With r2SCAN, we obtain for intermetallic MgRhIn2 [Cmcm] a wavelength (dip in reflectance) of 500 nm and a reflectance (dip in reflectance) of 47 %.